Q: What does r2SCAN meta-GGA give for O in an interstitial position in orthorhombic ordered HfSb<sub>0.5</sub>As<sub>0.5</sub> (Amm2)?
A: The O–host binding energy for a single guest atom is 5.32 eV, the volume change on inserting one O atom is 5.4 Å^3 and the change in total magnetization of the cell upon insertion of one O atom is -1.82 Bohr magnetons.

Task: estimate the r2SCAN meta-GGA result for O in an interstitial position in tetragonal Hf<sub>2</sub>ReIr (P4/mmm).
Answer: O–host binding energy for a single guest atom 2.24 eV, volume change on inserting one O atom 6.9 Å^3 and change in total magnetization of the cell upon insertion of one O atom 0.00 Bohr magnetons